First-principles data

At the MS2 level, HfZn₂O₄ [Cmmm] shows an electron effective mass of 0.30 m_0. According to TASK, PdRb₂Cl₃Br [Amm2] (remark: doubtful) has an electron effective mass of 1.75 m_0. At the PBEsol level, Ca2Cu4Se3S [Cm] shows an electron effective mass of 0.12 m_0. According to LDA, IrPbNaH₆ [P3m1] has an electron effective mass of 0.65 m_0. According to rMGGAC, Y₂GeBr₂ [R3̄m] has an electron effective mass of 0.38 m_0. According to vdW-DF-cx+U, Hf₂FeLiO₆ [R3] (remark: doubtful) has an electron effective mass of 5.04 m_0. According to SCAN+rVV10, Sn2AlNbO6 [Pmm2] (remark: doubtful) has an electron effective mass of 0.96 m_0. At the PBEsol level, Cd2GeO4 [C2/m] shows an electron effective mass of 0.19 m_0. Measurements on Cd2GeO4 (amorphous) find an electron mass of 0.33 m_e.